Within DFT-r2SCAN, Al self-diffusion along the Σ11 (332)[1-10] symmetric tilt grain boundary in fcc Al (remark: this method missed its lab check; may depend on the cell's width) is found to have a migration barrier of the Al self-interstitial (along [11-3]) of 0.91 eV.